Simulation summary

According to rSCAN, TaRbCl₆ (space group C2/m) has a hole mass (harmonic mean over directions) of 1.757 m_e.
According to LDA, AuCu2Hg (space group I-4m2) has a density of states within about 0.2 eV of the Fermi level of 0.291 states/eV per atom and a mean Fermi velocity of 11.87 10⁵ m/s.
According to r2SCAN, Pt2Ge3 (space group P63/mmc) has a formation energy of -0.36 eV per atom.
At the HISS+SOC level, AuNiAg₂ (space group P4/mmm) shows a volume of 15.6 Å³ per atom.
According to r2SCAN, Mo7Co6 (space group R-3m) has a lattice constant a of 4.763 Å, a lattice constant c of 25.60 Å, a density of 10.15 g/cm³, a mean distance to the nearest neighbour of 2.461 Å, a shortest distance from Co to its first shell of neighbours of 2.334 Å and a longest distance from Co to its first shell of neighbours of 2.898 Å.
At the r2SCAN level, Ca2Pt2Ga (space group Immm) shows an elastic Debye temperature of 257.5 K.
At the SevenNet-0 (machine-learned potential) level, RuAu7 (space group I4/mmm) (remark: doubtful) shows a shear modulus (Hill average) of 13.21 GPa, a Young's modulus (Hill average) of 38.35 GPa, a highest zone-centre vibration of the computed cell of 140.9 cm⁻¹, a Poisson's ratio (Hill average) of 0.452, a longitudinal speed of sound in a polycrystal of 2.943 km/s and a transverse speed of sound in a polycrystal of 0.874 km/s.
According to r2SCAN, La2Pt4InPb3 (space group P-4m2) has a refractive index at 589 nm of 2.031, a refractive index at 193 nm of 1.538 and an extinction coefficient at 193 nm of 2.138.